A neutral C interstitial in TiN (space group P63/mmc, #194) (N-rich environment, 36 atoms per supercell) was studied in PBEsol, where its formation energy equals 5.46 eV. the cubic V4GaS8 (001) surface (4.9 Å thick) was studied in r2SCAN, where its maximum site-projected spin moment equals 1.306 Bohr magnetons.